Calculated properties

- Si(110) with an overlayer of SiO₂, O atom (bonded to 2 Si at 1.61 to 1.62 Å with an angle of 153°; 2.5 Å from the defect's centre; 4.9 Å into the amorphous SiO2 from the other interface) at an O vacancy (charge 0; 5.5 Å into the amorphous SiO2 from the interface) in a stack: HSE06 ΔSCF (remark: atoms' shifts narrowly missed their lab check; one small model of the interface) core-level O 1s binding-energy shift (relative to the same atom without the defect) -0.12 eV
- Si(100)-(2×1), with one H on each dimer atom, O atom (bonded to Mo, and to Si of the surface) of intact adsorbed MoOCl4, coverage 0.85 per nm²: HSE06 ΔSCF on r2SCAN+rVV10 geometries (remark: not checked against measurements; partly dissociated, with a bond stretched by over 18%; at best metastable, as a reacted form is lower; a bond of the surface opens) core-level O 1s binding-energy shift (relative to O bonded to Mo in gaseous MoOCl4) -3.61 eV